First-principles data

Sn5Ge2Si5 (P1), neutral silicon vacancy (V_{Si}) (next to 2 Ge, 1 Si and 1 Sn), supercell of 24 atoms by r2SCAN → calculated occupied-unoccupied gap 0.000 eV
La2AgSi (010) (P21/m), 4.4 Å thick layer by r2SCAN → calculated Eg 0.00 eV
alpha-AgAlO2, cobalt substitutional on aluminum (Co_{Al}), 1 out of 16 by LDA (remark: doubtful: it includes the strain energy of another functional's geometry) → substitution energy 4.94 eV
La2TaNbO8 (P2), P substituting for O (site 1 of 4), 6.25% P by r2SCAN → calculated maximum bandgap in the neighbourhood of the Fermi energy 1.047 eV, calculated occupied-unoccupied gap 0.625 eV
Ca5Zn4Ga (P4/mmm), (101) surface, 10.6 Å film by HSE06 → density of states within about 0.2 eV of the Fermi energy 0.443 states/eV per atom
PdTl2 (I4/mcm), cadmium substitutional on palladium (Cd_{Pd}), 1 out of 8 by r2SCAN → density of states within about 0.4 eV of the Fermi energy 0.421 states/eV per atom
Ta3VW4 (P4/mmm), (110) surface, 6.7 Å film by r2SCAN+D3(BJ)-ATM+SOC (remark: doubtful) → density of states within about 0.2 eV of the Fermi energy 0.868 states/eV per atom
Ca2NbN3 (100) (C2/c), 9.2 Å thick layer by LDA → electron affinity 2.99 eV
Ba2Sr7, (10-11)-oriented film, roughly 10 Å in thickness, corresponding to a {811} face of the cubic parent by HISS → calculated Eg 0.00 eV
Ta5GaSi2 (I4/mcm), neutral antisite silicon on the gallium sublattice (Si_{Ga}), 32 atoms per supercell, pure elements as reference by optB88-vdW (remark: doubtful: it includes the strain energy of another functional's geometry) → defect formation enthalpy ΔHf -0.61 eV
CaTi2N3 (Immm), (100) surface, 9.9 Å film by r2SCAN → work function 2.51 eV
CaCuP2, (100)-oriented film, slab thickness of about 10 Å, surface indexed in the ordered cell by PBEsol (remark: doubtful) → density of states within about 0.2 eV of the Fermi energy 0.346 states/eV per atom
BaLaAu2Sn2 (P-3m1) by PET-OMat-S (machine-learned potential) → G_Hill 23.48 GPa, Hill-averaged Young's modulus 60.91 GPa, single-crystal elastic constant C11 102.5 GPa, single-crystal elastic constant C12 32.05 GPa, single-crystal elastic constant C13 35.01 GPa, single-crystal elastic constant C33 57.67 GPa
BaYIn2 (P4/mmm), lanthanum substitutional on barium (La_{Ba}), 1 out of 8 by r2SCAN → lattice parameter along the a axis 3.966 Å, lattice parameter c 8.018 Å, ⟨dNN⟩ (dopant site, 14-fold coordination) 3.767 Å, relative change in volume per atom -1.523 %
Ti8C3N2 (C2/m), bismuth substitutional on titanium (Bi_{Ti}) (next to 3 C and 1 N), 1 out of 16 by HSE06 (remark: doubtful: it includes the strain energy of another functional's geometry) → substitution energy 6.48 eV
BiGaO3 (R-3) by optPBE-vdW (remark: doubtful: it includes the strain energy of another functional's geometry) → ΔHf -1.62 eV atom⁻¹